According to PBEsol, I on the Se site (next to 3 Sb) in a sheet of BiSbSe3 (1 of 21 replaced) (remark: doubtful) has an electron work function of 4.28 eV.
According to PBEsol, MnSnO4 (P2/m, monoclinic) has an a-axis lattice constant of 4.577 Å, a b lattice parameter of 3.051 Å and a cell length c of 4.588 Å.